First-principles data

Compound	Symmetry	Method	Resistivity times mean free path along worst axis [×10⁻¹⁶ Ω m²]
Y8As3S4	C2/m	DFT-r2SCAN	32.0